First-principles data

1. gaseous Sn(iPr)⁻, triplet, anion of: isopropyltin: B2GP-PLYP-D3(BJ)//ωB97X-D3(BJ) (remark: the singlet is spin-contaminated, so the true gap is probably about twice this) E_el(S = 0) − E_el(S = 1) 0.22 eV
2. Si(100)-(2×1), with one H on each dimer atom, reaction Mo(CO)6 → Mo(CO)5* + CO, 1.18 nm² cell: HSE06-D3(BJ)//r2SCAN+rVV10 (remark: not checked against measurements) reaction energy with the products still adsorbed, referenced to the separated reactants 0.10 eV, reaction energy from the separated reactants to the separated products 0.34 eV, ΔE_des (gaseous product) 0.24 eV
3. hydroxylated α-cristobalite SiO₂(101) (single silanols, 4.9 OH/nm²), O atom (in C3H10NOSi; bonded to H and Si; accepting an H bond from O, donating an H bond to O) of the adsorbed product of the step O-SiMe2(NMe2)* + H2O → O-SiMe(NMe2)(OH)* + CH4 (earlier: SiMe2(NMe2)2 binds at O-H and loses NMe2 as HNMe2), adsorbed at a surface density of 0.61 × 10¹⁴ per cm²: r2SCAN ΔSCF on r2SCAN+rVV10 geometries (remark: its lab check passed, but had no case like this; the product may have lower forms) O 1s core ionization energy (relative to the vacuum level of the surface with no adsorbate, calibrated using one experimental peak) 538.18 eV, O 1s relative binding energy (substrate line set to zero) 0.20 eV, initial-state contribution to the substrate-referenced oxygen 1s binding-energy shift -0.07 eV, relaxation contribution to the O 1s chemical shift with respect to the substrate peak 0.27 eV
4. HfCl₄ on 4H-SiC(0001) terminated by one OH group per surface Si atom, associative (non-dissociative) adsorption at 1.02 nm⁻²: RPBE-D3//r2SCAN+rVV10 (remark: not checked against measurements; an idealized termination) binding energy to the surface (negative if bound) -0.41 eV
5. reaction cod* → cyclo[CH2CH2CHCHCH2CHCHCH]* + H* on Al-terminated θ-CuAl2(001), cod: 1,5-cyclooctadiene: harmonic transition-state theory on r2SCAN+rVV10//rev-vdW-DF2 (remark: the same calculation in rev-vdW-DF2 missed its lab check on barriers) log10 of the forward rate coefficient in s⁻¹ at 200 °C -1.3, log10 of the forward rate coefficient in s⁻¹ at 300 °C 1.1, log10 of the forward rate coefficient in s⁻¹ at 400 °C 2.7, log10 of the reverse rate constant in s⁻¹ at 300 °C, per site at unit coverages 3.9, log10 of the reactive sticking probability at 300 °C -4.0
6. gas-phase reaction SiH3(NEtMe) → SiH2(NEtMe) + H: PBE0-D3(BJ) reaction enthalpy for bond cleavage at 298 K 350.9 kJ mol⁻¹, ΔS(298 K, 1 bar) for the reaction 115 J/(mol K)
7. Ge–H bond-breaking reaction of Ge(SiH₃)₂(OH)–H, a cluster model for SiGe, with HF₂⁻(aq), microsolvated by 3 additional H2O, c(etchant) = 1 mol/L, direct path without an adduct: r2SCAN-D4/SMD//B3LYP-D4 (remark: this method missed its lab check; ωB97M-V's barriers for Ge and SiGe are far above those from measured etch rates) effective activation Gibbs energy at 25 °C (maximum rise above the lowest preceding minimum, reactants included) 94.1 kJ mol⁻¹, log10(k_Eyring/s⁻¹) per bond at 25 °C with 1 mol/L etchant -3.7
8. bare ruthenium(0001), tricarbonyl(1,3-cyclohexadiene)ruthenium adsorbed on a full inhibitor layer of bis(dimethylamino)dimethylsilane (bound by SiMe2(NMe2)2 → SiC6H17N2* + ½ H2; 1.9 per nm²), 1.57 nm² surface unit cell: transition-state theory on optB88-vdW//r2SCAN+rVV10 (remark: not checked against measurements; it binds more strongly between the inhibitors; with estimated vibrations) 150 °C rate constant for desorption as the intact molecule, as log10(k/s⁻¹) 10.8, 250 °C rate constant for desorption as the intact molecule, as log10(k/s⁻¹) 12.2
9. c-boron nitride, N-site F (F(N)), charge state +2, free-carrier scattering neglected: PBEsol (partly with r2SCAN force constants) + T-matrix and Boltzmann transport (remark: the same calculation in r2SCAN missed its lab check on dopants that give free carriers; the defect's scattering is probably a little low) number density of defects degrading the 300 K lattice thermal conductivity by 10% 7e+18 cm^-3, number density of defects degrading the 300 K lattice thermal conductivity by 50% 1.1e+20 cm^-3
10. reaction of the ZrO₂ model cluster Zr(OH)₃-OZr(OH)₃ with HF₂⁻ and NH₄⁺ in water that breaks the Zr–O bond, pathway with the new ligand coordinating to the metal first, 3 additional explicit waters, preformed etchant complex at 1 mol/L: ωB97M-V/SMD//B3LYP-D4 (remark: this method missed its lab check; includes the metal's uptake of water; the metal may hold too few waters; forms with a further bridge, which can be much lower, were left out) Gibbs free energy of the product complex relative to the separated reactants at 25 °C -100.9 kJ mol⁻¹
11. NH₂O⁻-induced Si–Si cleavage of SiH₂(SiH₃)-SiH₃ in water (cluster model for Si), explicit solvation by 3 further H2O, 1 mol dm⁻³ etchant, by an associative mechanism: ωB97M-V/SMD//B3LYP-D4 (remark: this method missed its lab check) ΔE_elec of the product complex vs. separated reactants -124.3 kJ mol⁻¹
12. amorphous InGaZnO4 of low density (4.75 g/cm³), Ga atom (neighbours O at 1.79, 1.85, 1.86 and 1.94 Å; nearest metal Zn at 2.76 Å; 1.73 Å from the defect) at an O vacancy (charge +2; the missing O was bonded to 2 In and 1 Ga; nearest metals Ga at 1.7 Å, In at 2.5 Å, In at 2.7 Å, Zn at 3.1 Å and In at 3.4 Å): HSE06 ΔSCF on r2SCAN geometries (remark: not checked against measurements; a learned potential made the glass; without the cell's charged background, about 0.2 eV higher per unit of positive charge) core-electron binding energy shift ΔCEBE of Ga 2p from the Ga mean in the defect-free film 0.61 eV
13. gaseous AlMe2(NHMe), name: dimethyl(methylamido)aluminium: ωB97M-V//ωB97X-D3(BJ) (remark: the ion is at best metastable) contribution of aluminum 3p atomic orbitals to the molecular orbital holding the excess electron in the relaxed anion 40 %, contribution of aluminum 3s atomic orbitals to the molecular orbital holding the excess electron in the relaxed anion 14 %, contribution of hydrogen 1s atomic orbitals to the molecular orbital holding the excess electron in the relaxed anion 7 %, contribution of nitrogen 2p atomic orbitals to the molecular orbital holding the excess electron in the relaxed anion 5 %, contribution of carbon 2s atomic orbitals to the molecular orbital holding the excess electron in the relaxed anion 4 %, contribution from outside the free atoms' occupied shells to the extra electron's orbital in the optimised anion 27 %
14. cleavage of the Si–O bond in Si(CH₃)(OH)₂-OSiH₃, a molecular model of low-k organosilicate glass, by the OH⁻ ion in water, explicit solvation by 3 further H2O, 1 mol dm⁻³ etchant, by an associative mechanism: LC-ωPBE-D3(BJ)/SMD//B3LYP-D4 (remark: this method missed its lab check) Gibbs free energy of association of the separated reactants into the reactant complex at 25 °C -11.3 kJ mol⁻¹, ΔG of TS1 for Si-O bond formation at 25 °C with respect to the separate reactants 57.7 kJ mol⁻¹, ΔG(INT) vs. separated reactants (adduct, 25 °C) 35.1 kJ mol⁻¹, G_rel(TS2) at 25 °C (Si–O bond rupture, isolated reactants = 0) 46.3 kJ mol⁻¹, Gibbs free energy of the product complex relative to the separated reactants at 25 °C -7.5 kJ mol⁻¹
15. monoclinic (P21/c) HfO2 with Ti on 9.38% of the cation sites, stress-free, one quasi-random Hf29Ti3O64 cell: r2SCAN+rVV10 density 9.735 g/cm^3, effective polar-mode frequency 339 cm⁻¹
16. gas-phase dissociative ionization e⁻ + MeC≡CMe → CH3CC + CH3⁺ + 2 e⁻, parent molecule: 2-butyne: B2GP-PLYP-D3(BJ)//ωB97X-D3(BJ) (remark: this method's mean absolute error is over its lab check's limit) E_th (thermochemical, 0 K) 15.21 eV
17. NbCl₄ (niobium tetrachloride) (C2/m): optB88-vdW//rev-vdW-DF2 (remark: not checked against measurements) Gibbs free energy of formation at 200 °C from solid Nb and Cl₂ gas at 1 bar (harmonic approximation) -1.225 eV per atom, Gibbs free energy of formation at 300 °C from solid Nb and Cl₂ gas at 1 bar (harmonic approximation) -1.162 eV per atom, Gibbs free energy of formation at 400 °C from solid Nb and Cl₂ gas at 1 bar (harmonic approximation) -1.099 eV per atom
18. phosphosilicate glass with one P to eight Si (modelled as Si32P4O74), one triplet O2 molecule, at one cell's bottleneck, centred 2.11 Å from the nearest atom of the undisturbed glass, closest contact O to O 2.49 Å, at the transition state: r2SCAN+rVV10 (remark: the glass is a bond-switching model; the search can miss sites where the gas takes an electron or reacts) net Bader charge on the molecule -0.03 e, retained fraction of the free molecule's spin moment, m/m_free 0.99, molecular bond length 1.224 angstrom, maximum host-atom displacement 0.49 angstrom, strain energy E_strain of the host glass 0.32 eV
19. HCl on an unpassivated Si₀.₅Ge₀.₅(100) film surface, buckled dimers, primitive (2×2) reconstruction, associative (non-dissociative) adsorption at 0.82 nm⁻²: RPA@PBEsol//r2SCAN+rVV10 (remark: not checked against measurements; one random arrangement of the alloy; at best metastable, as a reacted form is lower in r2SCAN+rVV10) binding energy to the surface (negative if bound) -0.25 eV
20. gas-phase reaction Ni(dmap)2 + H2O → Ni(OH)(dmap) + Hdmap, dmap: 1-dimethylamino-2-propoxo: transition-state theory on r2SCAN-D4//PBE0-D3(BJ) (remark: not checked against measurements; the saddle lies below the separated products; a ground state's spin is unsure; the products need a change of spin; the barrier from the reactants' complex may be much higher) log10 of the reaction frequency per molecule (s⁻¹) in 100 Pa of co-reactant at 200 °C -1.4, log10 of the reaction frequency per molecule (s⁻¹) in 100 Pa of co-reactant at 300 °C -0.7, log10 of the reaction frequency per molecule (s⁻¹) in 100 Pa of co-reactant at 400 °C -0.2
21. Si dangling bond backed by three Si atoms near the interface of SiO₂ on Si₀.₇₅Ge₀.₂₅(001) under strain to Si, 0.8 Å into the Si0.75Ge0.25 from interface 2, total charge 0, reaction: Si• + H2O → Si-OH + H: r2SCAN+rVV10 (remark: one path at one site in one model; the bonds that change differ from those named; the released atom ends up bonded, not free; the reactants have a lower arrangement; not checked against measurements) initial-state energy on the reaction path, measured from the bare neutral dangling bond and isolated H₂O -0.30 eV
22. amorphous In-Ga-Zn oxide (In:Ga:Zn = 1:1:2), O atom (bonded to 1 In and 2 Zn; to 1 In and 3 Zn without the defect; 2.95 Å from the defect) at an O vacancy (charge 0; the missing O was bonded to 2 In and 1 Ga; nearest metals In at 2.0 Å, In at 2.4 Å, Ga at 2.6 Å, Zn at 3.1 Å and In at 3.8 Å): HSE06 on r2SCAN geometries (remark: such values missed their lab check; a learned potential made the glass) ¹⁷O quadrupole coupling C_Q (eQV_zz/h) 4.28 MHz
23. an isolated pair of neutral Ne and Se atoms, lowest electronic state found, relative to the separate atoms: scalar-relativistic r2SCAN (remark: not checked against measurements) interatomic potential at 0.45 Å 938.6 eV, interatomic potential at 0.5 Å 696.1 eV, interatomic potential at 0.6 Å 408.2 eV, interatomic potential at 0.7 Å 243.8 eV, interatomic potential at 0.8 Å 143.9 eV, interatomic potential at 0.9 Å 85.44 eV
24. reaction Al(N(CH₃)₂)I2* → AlI₂* + N(CH₃)₂* on Al/Sc-terminated Al₃Sc(111): RPBE//rev-vdW-DF2 forward activation barrier from the adsorbed reactant 0.70 eV, transition-state energy relative to the gas-phase reactant -0.26 eV
25. reaction Ni(iPr-dad)2(g) + 1/3 Si3H8(g) → NiSi(s) + 10/3 CH3CHCH2(g) + 2 CH3CN(g) + 2 HCN(g) + 10/3 H2(g), iPr-dad: 1,4-diisopropyl-1,4-diazabutadiene: RPBE//rev-vdW-DF2 (remark: this method missed its lab check, putting depositions too far uphill) electronic reaction energy ΔE_r 3.00 eV, reaction free energy at 200 °C with each gas at 1 bar -5.19 eV, reaction free energy at 300 °C with each gas at 1 bar -6.67 eV, reaction free energy at 400 °C with each gas at 1 bar -8.15 eV
26. amorphous oxide with a metal composition of In:Ga:Zn = 5:1:6, O atom (bonded to 3 In; to 4 In without the defect; 3.26 Å from the defect) at an O vacancy (charge 0; the missing O was bonded to 3 In; nearest metals In at 1.3 Å, In at 2.2 Å, In at 3.0 Å, Zn at 3.3 Å and In at 3.3 Å): HSE06 on r2SCAN geometries (remark: such values missed their lab check; a learned potential made the glass; includes a lasting rearrangement of the glass) ¹⁷O quadrupole coupling C_Q (eQV_zz/h) 5.96 MHz
27. Cu₂O(100) model of the Cu native oxide, with 5.6 bridging OH sites per nm², reaction O-H* + MoF6 → O-MoF5* + HF, 1.43 nm² surface unit cell: r2SCAN+rVV10 H–F separation at the saddle point for the bond that forms 1.07 angstrom, Mo–O separation at the saddle point for the bond that forms 2.10 angstrom, d_TS(O–H) of the bond cleaved in the reaction 1.27 angstrom, d_TS(Mo–F) of the bond cleaved in the reaction 2.34 angstrom, lower limit of the transition-state imaginary frequency 187 cm⁻¹, zero-point vibrational energy (ZPVE) correction to the transition-state energy vs separated reactants -0.08 eV
28. H at an interstitial site in amorphous In-Ga-Zn oxide (In:Ga:Zn = 4:2:3 at. ratio), charge state -1, H bonded to two Zn atoms (1.59 and 1.75 Å), closest O 2.41 Å away from H: r2SCAN meta-GGA (remark: a learned potential made the glass; this method's wavenumbers just missed their lab check) wavenumber of the stiffest harmonic H mode 1678 cm⁻¹, net atomic charge of H from Bader analysis -0.39 e
29. amorphous In-Ga-Zn oxide (In:Ga:Zn = 1:3:2), O atom (neighbours Ga at 1.83 Å (which has 4 O), Zn at 1.98 Å (4 O), Zn at 2.15 Å (4 O); 2.41 Å from the defect) at interstitial H (charge 0; as H on metal; nearest metals Zn at 1.7 Å, Zn at 1.9 Å, Zn at 2.7 Å, In at 2.8 Å and Zn at 2.8 Å): r2SCAN meta-GGA (remark: a learned potential made the glass; this form is never the stable one in HSE06) s contribution to the local spin moment in the PAW sphere 0.005 electrons, p-projected spin density integrated over the atomic PAW sphere 0.095 electrons
30. HCO adsorbed on Ir(111) precovered with 1.9 (MeCp) per nm², 1.61 nm² cell: rev-vdW-DF2 (remark: this method missed its lab check on clean surfaces; the clean surface's cell may differ in width) E_ads − E_ads(clean surface), positive if weaker 0.09 eV
31. gas-phase reaction Co(Me-amd)2 → Co + CH3NC(CH3)N(CH3)N(CH3)C(CH3)NCH3, Me-amd: N,N'-dimethylacetamidinate: PBE0-D3(BJ) (remark: not checked against measurements; a ground state's spin is unsure) Δ_rH(298 K) 434.0 kJ mol⁻¹, reaction entropy change, ΔS_r, at 298 K and 1 bar 99 J/(mol K)
32. bare Mo(110), dicarbonyl(methylcyclopentadienyl)(nitrosyl)molybdenum adsorbed on a full inhibitor layer of acetylacetone (enol) (bound by Hacac → C5H7O2* + ½ H2; 3.3 per nm²), less one molecule per cell,, 1.54 nm² cell: transition-state theory on r2SCAN+rVV10 (remark: not checked against measurements; with estimated vibrations) activation energy of non-dissociative desorption at 250 °C (Arrhenius) 1.01 eV, log10 A (s⁻¹), molecular desorption, 250 °C 21.4, 150 °C rate constant for desorption as the intact molecule, as log10(k/s⁻¹) 9.3, 250 °C rate constant for desorption as the intact molecule, as log10(k/s⁻¹) 11.6